Simulation summary

Methylsilane adsorbed on SiO$_2$ (amorphous, dried, strained exposed Si, 1.4 free OH/nm²) (1.45 nm² supercell) was studied in transition-state theory on ωB97M-V//r2SCAN+rVV10 (remark: not checked against measurements; one patch of a glass that a learned potential made; the slab has a lower form), where its Arrhenius activation energy of molecular desorption (250 °C) equals 0.35 eV, its log10 of the rate constant of molecular desorption in s⁻¹ (150 °C) equals 11.0, its log10 of the rate constant of molecular desorption in s⁻¹ (250 °C) equals 11.8, its log10 of the rate constant of molecular desorption in s⁻¹ (350 °C) equals 12.3 and its log10 of the rate constant of molecular desorption in s⁻¹ (450 °C) equals 12.6.